Calculated properties

formula  space group  case  functional  remark  result
ZnRh2Ge (110) surface  Fm-3m, no. 225  6.3 Å film  optB88-vdW  doubtful: it includes the strain energy of another functional's geometry  E_surf 1.21 J m-2
VTa4Ge3 (100) surface  I4/mcm, no. 140  10.0 Å film  PBEsol  -  DOS within ~0.2 eV of E_F 0.770 states/eV per atom